Calculated properties

Q: What does PBEsol give for the CdCl<sub>2</sub>(001) surface (space group Pnnm) (film thickness 7.8 Å)?
A: The ionization energy is 7.71 eV.

Task: estimate the rev-vdW-DF2 result for a sheet of ScFeCl6 (space group R3) (1 layer).
Answer: ionization energy 7.52 eV

Task: estimate the SCAN result for the Bi<sub>3</sub>SbSe<sub>3</sub>Te<sub>3</sub>(010) surface (space group Cm) (film thickness 4.2 Å).
Answer: ionization energy 5.09 eV

Task: estimate the PBEsol result for the MgZnSe<sub>2</sub>(11-20) surface (space group P3m1) (film thickness 4.1 Å).
Answer: ionization energy 6.25 eV

Task: estimate the PBE result for the corundum-type In<sub>2</sub>O<sub>3</sub>(10-11) surface (film thickness 9.2 Å).
Answer: ionization energy 6.59 eV
Experiment gives In2O3 (Ia-3) an ionisation energy of 8.15 eV.

Q: What does PBE give for the (110) surface of rutile MgF2 (space group P42/mnm) (16.4 Å film)?
A: The ionization energy is 8.83 eV.

Q: What does rev-vdW-DF2 give for an ultrathin sheet of Ge<sub>2</sub>Al<sub>2</sub>S<sub>5</sub> (space group P-3m1) (1 ML)?
A: The ionization energy is 5.64 eV.

Task: estimate the PBE result for the GaAlSb<sub>2</sub>(11-20) surface (space group P3m1) (film thickness 4.4 Å).
Answer: ionization energy 5.20 eV

Q: What does r2SCAN give for the (11-20) surface of Al3P2As (space group P3m1) (5.9 Å film)?
A: The ionization energy is 5.70 eV.

Task: estimate the r²SCAN+rVV10 result for an ultrathin sheet of In<sub>3</sub>GaSe<sub>3</sub>S (remark: doubtful).
Answer: ionization energy 6.17 eV

Q: What does HSE06@PBE give for the (110) surface of InGa2P3 (space group Cmc21) (7.7 Å film)?
A: The ionization energy is 5.95 eV.

Q: What does rev-vdW-DF2 give for an ultrathin sheet of Hf<sub>2</sub>ZrS<sub>2</sub>Se<sub>4</sub> (space group Cm) (1 ML)?
A: The ionization energy is 5.87 eV.

Q: What does PBE+D3(BJ) give for the CsKSnCl<sub>6</sub>(110) surface (space group F-43m) (film thickness 7.4 Å)?
A: The ionization energy is 7.24 eV.

Q: What does HSE06@PBE give for the SnGeSe<sub>2</sub>(110) surface (space group Cmc2<sub>1</sub>) (film thickness 12.5 Å)?
A: The ionization energy is 5.00 eV.

Task: estimate the PBEsol result for the alpha-Li<sub>2</sub>O(111) surface (film thickness 7.9 Å).
Answer: ionization energy 3.97 eV

Task: estimate the PBEsol result for the SnS(010) surface (space group Pnma) (film thickness 6.0 Å).
Answer: ionization energy 4.94 eV
As measured, SnS (Pnma) has an ionisation energy of 4.71 eV (single crystal, 300 K, XPS).

Q: What does r2SCAN give for the B1 NaH(001) surface (film thickness 16.8 Å)?
A: The ionization energy is 4.43 eV.

Task: estimate the revTPSS result for the (110) surface of chalcopyrite CdGeAs2 (space group I-42d) (6.3 Å film).
Answer: ionization energy 5.16 eV

Q: What does r²SCAN+D3(BJ) give for an ultrathin sheet of SnO<sub>2</sub> (space group P-3m1) (layer count 2)?
A: The ionization energy is 8.71 eV.
Experiment gives SnO2 (P42/mnm) an ionisation energy of 8.6 eV.

Q: What does PBEsol give for a (110) film of InAs (about 9 Å thick, with Sb for the outermost As)?
A: The ionization energy is 4.46 eV.

Q: What does PBEsol give for a (010) thin film of HfO<sub>2</sub> (≈8 Å thick, Hf → Ti substitution at the outermost Hf sites)?
A: The ionization energy is 4.85 eV.

Task: estimate the PBE result for the w-BN(11-20) surface (space group P6<sub>3</sub>mc) (film thickness 5.1 Å).
Answer: ionization energy 6.57 eV

Q: What does PBEsol give for the (110) surface of SnGe (space group F-43m) (4.3 Å film, hydrogen-capped)?
A: The ionization energy is 4.88 eV.

Task: estimate the optB86b-vdW result for the (0001) surface of alpha-quartz GeO2 (space group P3221) (9.6 Å film).
Answer: ionization energy 8.43 eV